BaAl₂Ge₂ (space group Pnma), (001) surface plane by r2SCAN -> vacuum work function 2.9 eV
Ba₂PtGe₂Si (space group Pmm2) by r²SCAN+rVV10 -> mass per unit volume 6.76 g cm⁻³, energy relative to competing phases 109 meV per atom, cohesive energy Ec 4.66 eV/atom, DOS at EF 0.48 per eV per atom